Computed values

Ti4InGeC2 in P-6m2 / DFT-r2SCAN / field gradient Vzz (In) -22.9 ×10²¹ V/m² / field gradient's asymmetry (In) 0.00 / quadrupole coupling size (In) 428 MHz / highest NQR line (In) 71.4 MHz / field gradient Vzz (Ge) -22.2 ×10²¹ V/m² / field gradient's asymmetry (Ge) 0.00
TlAtCl4 in Fddd / r2SCAN+rVV10 / field gradient Vzz (Tl) -4.24 ×10²¹ V/m² / field gradient's asymmetry (Tl) 0.00 / field gradient Vzz (At) -423 ×10²¹ V/m² / field gradient's asymmetry (At) 0.01 / field gradient Vzz (Cl) 20.1 ×10²¹ V/m² / field gradient's asymmetry (Cl) 0.20
Cu3Au-type Ni3Pt / DFT-r2SCAN / field gradient Vzz (Ni) 0.81 ×10²¹ V/m² / field gradient's asymmetry (Ni) 0.00 / quadrupole coupling size (Ni) 3.18 MHz / highest NQR line (Ni) 1.59 MHz / field gradient Vzz (Pt) 0.00 ×10²¹ V/m²
CaAgBi in P63/mmc / r2SCAN+rVV10 / field gradient Vzz (Ca) 0.29 ×10²¹ V/m² / field gradient's asymmetry (Ca) 0.00 / quadrupole coupling size (Ca) 0.287 MHz / highest NQR line (Ca) 0.062 MHz / field gradient Vzz (Ag) 11.0 ×10²¹ V/m² / field gradient's asymmetry (Ag) 0.00
monoclinic Pd(SO4)2 in C2/m / r2SCAN+rVV10 / field gradient Vzz (S) -4.98 ×10²¹ V/m² / field gradient's asymmetry (S) 0.05 / quadrupole coupling size (S) 8.36 MHz / highest NQR line (S) 4.18 MHz
Ca4MgSi2N6 in Fddd / DFT-r2SCAN / field gradient Vzz (Mg) 5.19 ×10²¹ V/m² / field gradient's asymmetry (Mg) 0.10 / quadrupole coupling size (Mg) 25.0 MHz / highest NQR line (Mg) 7.48 MHz / field gradient Vzz (Si) 2.83 ×10²¹ V/m² / field gradient's asymmetry (Si) 0.61
SrGaF6 in Fm-3m / DFT-r2SCAN / field gradient Vzz (Sr) 0.00 ×10²¹ V/m² / field gradient Vzz (Ga) 0.00 ×10²¹ V/m² / field gradient Vzz (F) 5.04 ×10²¹ V/m² / field gradient's asymmetry (F) 0.00
rhombohedral Ba7Nb(BO3)6 in R-3 / DFT-r2SCAN / field gradient Vzz (Nb) -12.0 ×10²¹ V/m² / field gradient's asymmetry (Nb) 0.00 / quadrupole coupling size (Nb) 93.0 MHz / highest NQR line (Nb) 15.5 MHz / field gradient Vzz (B) 2.58 ×10²¹ V/m² / field gradient's asymmetry (B) 0.38
C14 MoBe2 in P6_3/mmc / DFT-r2SCAN / field gradient Vzz (Mo) -0.70 ×10²¹ V/m² / field gradient's asymmetry (Mo) 0.00 / quadrupole coupling size (Mo) 0.372 MHz / highest NQR line (Mo) 0.112 MHz
rhombohedral ZnIn3 in R-3m / DFT-r2SCAN / field gradient Vzz (Zn) -4.09 ×10²¹ V/m² / field gradient's asymmetry (Zn) 0.00 / quadrupole coupling size (Zn) 12.1 MHz / highest NQR line (Zn) 3.62 MHz
trigonal Li2SnF6 (lithium hexafluorostannate) in P-31m / DFT-r2SCAN / field gradient Vzz (F) 12.2 ×10²¹ V/m² / field gradient's asymmetry (F) 0.21
SmAlO3 in Pnma / DFT-r2SCAN / field gradient Vzz (Al) -0.153 ×10²¹ V/m² / field gradient's asymmetry (Al) 0.30 / quadrupole coupling size (Al) 0.541 MHz / highest NQR line (Al) 0.159 MHz
monoclinic RbAlThTe4 in P2_1/m / r2SCAN+rVV10 / field gradient Vzz (Rb) 1.53 ×10²¹ V/m² / field gradient's asymmetry (Rb) 0.63 / quadrupole coupling size (Rb) 4.93 MHz / highest NQR line (Rb) 2.62 MHz / field gradient Vzz (Al) 0.82 ×10²¹ V/m² / field gradient's asymmetry (Al) 0.92
tetragonal Ca9In4 in I4/m / DFT-r2SCAN / field gradient Vzz (In) -9.76 ×10²¹ V/m² / field gradient's asymmetry (In) 0.67 / quadrupole coupling size (In) 182 MHz / highest NQR line (In) 29.2 MHz
tetragonal CuMoSbO6 in P4_2nm / r2SCAN+U / field gradient Vzz (Cu) 20.8 ×10²¹ V/m² / field gradient's asymmetry (Cu) 0.17 / quadrupole coupling size (Cu) 111 MHz / highest NQR line (Cu) 55.7 MHz / field gradient Vzz (Mo) -5.35 ×10²¹ V/m² / field gradient's asymmetry (Mo) 0.18
HfNiZn in P-62m / DFT-r2SCAN / field gradient Vzz (Hf) -8.05 ×10²¹ V/m² / field gradient's asymmetry (Hf) 0.72 / quadrupole coupling size (Hf) 656 MHz / highest NQR line (Hf) 133 MHz / field gradient Vzz (Zn) 1.16 ×10²¹ V/m² / field gradient's asymmetry (Zn) 0.77
hexagonal Y2MgC in P6_3/mmc / DFT-r2SCAN / field gradient Vzz (Y) 0.63 ×10²¹ V/m² / field gradient's asymmetry (Y) 0.00 / field gradient Vzz (Mg) -1.35 ×10²¹ V/m² / field gradient's asymmetry (Mg) 0.00 / quadrupole coupling size (Mg) 6.48 MHz / highest NQR line (Mg) 1.94 MHz
monoclinic BaCuCl3 in P2_1/c / r2SCAN+rVV10 / field gradient Vzz (Ba) 5.60 ×10²¹ V/m² / field gradient's asymmetry (Ba) 0.33 / quadrupole coupling size (Ba) 32.0 MHz / highest NQR line (Ba) 16.3 MHz / field gradient Vzz (Cu) 10.5 ×10²¹ V/m² / field gradient's asymmetry (Cu) 0.08
cubic Ra2EuSbO6 in Fm-3m / DFT-r2SCAN / field gradient Vzz (Ra) -0.32 ×10²¹ V/m² / field gradient's asymmetry (Ra) 0.00 / field gradient Vzz (Sb) -0.051 ×10²¹ V/m² / field gradient's asymmetry (Sb) 0.00 / quadrupole coupling size (Sb) 0.665 MHz / highest NQR line (Sb) 0.200 MHz
Ca2Au4ZnGa3 in P-4m2 / DFT-r2SCAN / field gradient Vzz (Ca) 0.87 ×10²¹ V/m² / field gradient's asymmetry (Ca) 0.04 / quadrupole coupling size (Ca) 0.856 MHz / highest NQR line (Ca) 0.183 MHz / field gradient Vzz (Zn) -0.17 ×10²¹ V/m² / field gradient's asymmetry (Zn) 0.00
tetragonal BaPtGa6 in P4/mmm / DFT-r2SCAN / field gradient Vzz (Ba) 3.53 ×10²¹ V/m² / field gradient's asymmetry (Ba) 0.00 / quadrupole coupling size (Ba) 20.2 MHz / highest NQR line (Ba) 10.1 MHz
hexagonal Sc2CBi in P6_3/mmc / DFT-r2SCAN / field gradient Vzz (Sc) 1.59 ×10²¹ V/m² / field gradient's asymmetry (Sc) 0.00 / quadrupole coupling size (Sc) 8.46 MHz / highest NQR line (Sc) 1.81 MHz / field gradient Vzz (C) 0.49 ×10²¹ V/m² / field gradient's asymmetry (C) 0.00
LuZrGe4 in Amm2 / DFT-r2SCAN / field gradient Vzz (Lu) -4.35 ×10²¹ V/m² / field gradient's asymmetry (Lu) 0.75 / quadrupole coupling size (Lu) 367 MHz / highest NQR line (Lu) 73.9 MHz / field gradient Vzz (Zr) -1.58 ×10²¹ V/m² / field gradient's asymmetry (Zr) 0.76
tetragonal ordered RbI0.25Br0.75 in I4/mmm / r2SCAN+rVV10 / field gradient Vzz (I) 1.25 ×10²¹ V/m² / field gradient's asymmetry (I) 0.00 / quadrupole coupling size (I) 20.7 MHz / highest NQR line (I) 6.21 MHz